Calculated properties

compound & space group & method & result \\
\hline
Tl₂CaP₂O₆ & R3̄m & r²SCAN & Vzz(P) -0.99 ×10²¹ V/m²; phosphorus electric field gradient (EFG) asymmetry parameter 0.00; Vzz(O) 7.20 ×10²¹ V/m²; oxygen electric field gradient (EFG) asymmetry parameter 0.16; absolute value of the nuclear quadrupole coupling constant of oxygen 4.46 MHz; highest zero-field quadrupole resonance frequency of the O nuclei 1.33 MHz \\
Ca₃La₂Si₄ & P2₁/c & r²SCAN & Vzz(La) 12.2 ×10²¹ V/m²; lanthanum electric field gradient (EFG) asymmetry parameter 0.23; absolute value of the nuclear quadrupole coupling constant of lanthanum 60.7 MHz; highest zero-field quadrupole resonance frequency of the La nuclei 12.9 MHz \\